DFT results

formula & system & method & remark & result \\
\hline
a-SiN:H with 20 at.% H (Si$_{44}$N$_{62}$H$_{26}$ model) & reaction Si-H + NH3 → Si-NH2 + H2 of one molecule with one Si-H bond, at one 1.48 Å bond picked as typical, with the attacked Si bonded to H at 1.48, N at 1.71, N at 1.75 and N at 1.75 Å, and the leaving H to 1 Si, at the transition state & r2SCAN+rVV10 & the glass is a bond-switching model; the highest of 2 saddles & Si–H distance for the scissile bond (attacked to departing atom) 1.97 Å; r(Si_attacked–N_molecule) 1.80 Å; distance d(N–H) between the molecule's N and the H being transferred 1.04 Å; leaving-H to transferred-H distance 2.07 Å \\
amorphous Si$_{40}$C$_{44}$H$_{60}$ (SiC:H, [H] = 42 at.%) & reaction Si-H + NH3 → Si-NH2 + H2 of one molecule with one Si-H bond, at one 1.49 Å bond picked for a low transition state, with the attacked Si bonded to 1 H and 3 C, and the leaving H to 1 Si, with the molecule beside it, before it reacts & r2SCAN+rVV10 & the glass is a bond-switching model & Si–H distance for the scissile bond (attacked to departing atom) 1.49 Å; r(Si_attacked–N_molecule) 3.84 Å; distance d(N–H) between the molecule's N and the H being transferred 1.02 Å; leaving-H to transferred-H distance 3.80 Å \\
silicon-rich hydrogenated amorphous silicon nitride (SiN:H) with 13% H (modelled as Si52N56H16) & reaction Si-H + HF → Si-F + H2 of one molecule with one Si-H bond, at one 1.48 Å bond picked as typical, with the attacked Si bonded to 1 H and 3 N, and the leaving H to 1 Si, with the molecule beside it, before it reacts & r2SCAN+rVV10 & the glass is a bond-switching model & Si–H distance for the scissile bond (attacked to departing atom) 1.47 Å; r(Si_attacked–F_molecule) 3.65 Å; distance d(F–H) between the molecule's F and the H being transferred 0.96 Å; leaving-H to transferred-H distance 2.52 Å \\
a-SiCN:H with 21 at.% H (modeled as Si$_{46}$N$_{32}$C$_{26}$H$_{28}$) & reaction Si-H + NH3 → Si-NH2 + H2 of one molecule with one Si-H bond, at one 1.49 Å bond picked for a low product, with the attacked Si bonded to 1 H, 2 N and 1 C, and the leaving H to 1 Si, with the molecule beside it, before it reacts & r2SCAN+rVV10 & the glass is a bond-switching model & Si–H distance for the scissile bond (attacked to departing atom) 1.48 Å; r(Si_attacked–N_molecule) 4.05 Å; distance d(N–H) between the molecule's N and the H being transferred 1.02 Å; leaving-H to transferred-H distance 2.37 Å \\
a-SiCN:H with 39 at.% H (modeled as Si$_{36}$N$_{22}$C$_{28}$H$_{54}$) & reaction Si-H + CH3OH → Si-OCH3 + H2 of one molecule with one Si-H bond, at one 1.5 Å bond picked as typical, with the attacked Si bonded to 1 H, 1 N and 2 C, and the leaving H to 1 Si, with the molecule beside it, before it reacts & r2SCAN+rVV10 & the glass is a bond-switching model & Si–H distance for the scissile bond (attacked to departing atom) 1.49 Å; r(Si_attacked–O_molecule) 3.96 Å; distance d(O–H) between the molecule's O and the H being transferred 0.97 Å; leaving-H to transferred-H distance 1.84 Å \\